[DFT (PBEsol)] Sc2TiSiO7 (Cm), +1% uniaxial strain along [100]: d_max from Si to its first coordination shell = 1.668 Å, average transverse strain = -0.370 %
[DFT (PBEsol)] BrPV, two-dimensional crystal, under an in-plane biaxial strain of -1%: density of electronic states g(E) within roughly 0.2 eV on either side of the Fermi level = 0.900 states/eV per atom, largest atomic spin magnetic moment = 0.234 Bohr magnetons, strain energy = 2.285 meV/atom, mean in-plane 2D stress (positive = tensile) = -1.121 N/m
[PBE+U] B4Fe3LuO12 (R32, No. 155): largest atomic spin magnetic moment = 4.360 Bohr magnetons
[DFT (PBEsol)] CN4Ti3V2 (R3m, No. 160), +5.4% shear deformation between [0001] and [1-100]: ⟨d_NN⟩ = 2.019 Å, shortest Ti–neighbor distance in the first coordination shell = 2.018 Å, d_max from Ti to its first coordination shell = 2.151 Å